Computed values

Zr5Se4 in I4/m, -2% axial strain in the [110] direction by PET-MAD-S 1.6 (machine-learned potential) -> strain energy 3.130 meV per atom, tension-positive uniaxial stress -2.204 GPa
MnLaSiN in P4/nmm, -2.4% axial strain in the [001] direction by PET-OMat-S (machine-learned potential) -> strain energy 5.580 meV per atom, tension-positive uniaxial stress -4.746 GPa
W5Ti4 in I4/mmm, +3.6% axial strain in the [100] direction by EAM (force field) -> strain energy 6.864 meV per atom, tension-positive uniaxial stress 3.360 GPa
Al3Ga3ScN7 in Cm, -4.5% strain along [010], no Poisson relaxation by MACE-MPA-0 (machine-learned potential) -> strain energy 25.29 meV per atom, tension-positive uniaxial stress -16.13 GPa